First-principles data

formula, symmetry, case, theory, remark, result
diamond cubic Si, Fd-3m, "Ga on Si's site next to Sn on Si's site, net spin 0 μB at charge +1 and 1 μB at charge 0", HISS, one charge would lose its carrier to a band, "generalized coordinate change ΔQ, charge states +1/0 1.64 amu^½ Å; largest single-atom relaxation between charge states +1 and 0 0.11 angstrom"
GaN, -, "indium incorporated on the gallium sublattice paired with interstitial fluorine, charge 0, spin 1/2, about C1 symmetry, nucleus: N with 3 Ga at 1.90 to 1.99 Å and 1 F at 2.19 Å, with the most spin", HSE06, this charge is never the stable one, a_iso(¹⁴N) 32.9 MHz; ¹⁴N anisotropic hyperfine constant b (A∥ = a + 2b) 39.9 MHz; ¹⁴N NQCC 4.19 MHz; asymmetry of the EFG tensor 0.21; ∫(ρ↑ − ρ↓) dV over the atom's Voronoi cell 0.843 electrons; atomic s spin population ρ_s (PAW sphere) 0.022 electrons
GaP, -, "cadmium incorporated on the gallium sublattice paired with nitrogen incorporated on the phosphorus sublattice, net charge -1 e", r²SCAN, -, average net Bader charge of 3 gallium atoms at a distance of 2.5 Å from the defect centre 0.99 e; average net Bader charge of 3 phosphorus atoms at a distance of 3.2 Å from the defect centre -0.81 e; average net Bader charge of 5 phosphorus atoms at a distance of 3.9 Å from the defect centre -0.81 e; average net Bader charge of 5 gallium atoms at a distance of 4.1 Å from the defect centre 0.79 e; average net Bader charge of 3 phosphorus atoms at a distance of 4.6 Å from the defect centre -0.81 e
"(Zn, W)-codoped w-GaN with Zn on 37.5% and W on 12.5% of cation sites", -, "zero pressure, one Ga24Zn18W6N48 SQS", HSE06, this method missed its lab check, calculated energy band gap (counting any defect levels) 0.94 eV
monoclinic HfO2, P21/c, "C on O's site next to Mg on Hf's site, charge -1, spin 1/2, on the O site with 3 Hf at a mean 2.08 Å, about C1 symmetry, nucleus: Mg with 6 O at 2.10 to 2.30 Å and 1 C at 2.34 Å, part of the defect, 2.34 Å from the atom with the most spin", r²SCAN on HSE06 geometries, this charge is never the stable one; the isotropic part lacks core polarization, isotropic HFCC of magnesium-25 -0.64 MHz; axial component b of the ²⁵Mg hyperfine tensor (A_∥ = A_iso + 2b) -0.39 MHz
a-In–Ga–Zn–O with cation ratio In:Ga:Zn = 4:1:1, -, "O atom (bonded to 3 In and 1 Zn; 3.07 Å from the defect) at an O vacancy with one H 4.1 Å away (charge -1; as H on metal; the missing O was bonded to 3 In and 1 Ga; the metals nearest to the vacant site are In at 1.6 Å, In at 1.7 Å, In at 2.5 Å, In at 3.3 Å and In at 3.4 Å)", HSE06 on r²SCAN geometries, "such values missed their lab check; a learned potential made the glass; it may ionize in a larger cell; metals trap two of the electrons, and in HSE06 such forms are almost never as stable as charge +1", ¹⁷O quadrupolar coupling constant C_Q 3.81 MHz
pre-reactive complex for gas-phase ligand exchange between WCl5 and Ga(CH3)3 to form W(CH3)Cl4 and Ga(CH3)2Cl, -, spin doublet, PBE0-D3(BJ)//ωB97X-D3(BJ), not checked against measurements; strong spin-orbit coupling is left out, ΔH_298 with respect to the isolated reactants -24.9 kJ mol⁻¹
amorphous ternary oxide containing indium and gallium in a mole ratio of 2 to 1, -, "In atom (with a share of the trapped electrons; neighbours O at 2.16, 2.21, 2.39 and 2.52 Å; nearest metal In at 3.09 Å; 2.83 Å from the defect) at interstitial H (charge -1; as a hydroxyl; nearest metals In at 2.5 Å, Ga at 2.7 Å, In at 2.8 Å, In at 2.8 Å and Ga at 2.9 Å)", r²SCAN ΔSCF, "not checked against measurements; a learned potential made the glass; it may ionize in a larger cell; metals trap two of the electrons, and in HSE06 such forms are almost never as stable as charge +1; includes a lasting rearrangement of the glass; without the cell's charged background, about 0.2 eV higher per unit of positive charge", ΔBE(In 3d) relative to the In mean in the defect-free film -0.55 eV
A-La2O3, -, "silicon incorporated on the lanthanum sublattice, charge 0, spin 1/2, about Cs symmetry, nucleus: La with 7 O at 2.39 to 2.85 Å, with the most spin, mean of 2 alike", HSE06, "hardly checked against measurements for such a metal; this charge is never the stable one; probably depends on the cell's size; the orbital term is left out, and may be large; the isotropic part lacks core polarization", lanthanum-139 principal hyperfine constant closest to zero 21.4 MHz; lanthanum-139 principal hyperfine constant A_2 (second largest in magnitude) 22.6 MHz; lanthanum-139 principal hyperfine constant A_zz (largest in magnitude) 53.4 MHz
amorphous Ga2O3, -, "Ga atom (bonded to 5 O; 3.43 Å from the defect) at interstitial H (charge -1; as H on metal; nearest metals Ga at 1.6 Å, Ga at 1.8 Å, Ga at 2.8 Å, Ga at 2.9 Å and Ga at 3.0 Å)", r²SCAN, "not checked against measurements; a learned potential made the glass; usually not the lowest form at this charge; without the cell's charged background, about 0.2 eV higher per unit of positive charge; with the core hole its sign may differ", "Ga 1s binding energy shift in the initial-state approximation, relative to the Ga mean in the pristine film -0.39 eV; ΔE_B(Ga 1s, initial state) with respect to the same site in the defect-free cell -0.08 eV"
gas-phase dissociative ionization e⁻ + CrO2(NEtMe)2 → CrO(NEtMe)2⁺ + O + 2 e⁻, -, -, ωB97M-V//ωB97X-D3(BJ), not checked against measurements; the double hybrid and the other functionals disagree; spin-contaminated, "E_th (thermochemical, 0 K) 11.62 eV"
(0001)-oriented beta-Si3N4 with surface concentrations of 6.0 NH2/nm2 and 6.0 NH/nm2, -, "reaction N-Ta(NMe2)4* + NH3 + NH3 → N-Ta(NH2)(NMe2)3* + HNMe2 + NH3 (co-reactant's ligand exchange; following N-H* + Ta(NMe2)5 → N-Ta(NMe2)4* + HNMe2; the grafted Ta is bonded to one NH of the surface), simulation box cross-sectional area: 1.50 nm2", HSE06-D3(BJ)//r²SCAN+rVV10, not checked against measurements, "energy of co-adsorbing both molecules before reaction, negative if bound -0.44 eV; energy of reaction ΔE_r (reactants and products both separated) -0.06 eV; E(separated products) − E(separated reactants) at the best site found -0.20 eV; net energy change for adsorption plus surface reaction, starting from separated reactants and excluding product desorption -0.67 eV; energy of desorption of both gaseous products 0.61 eV"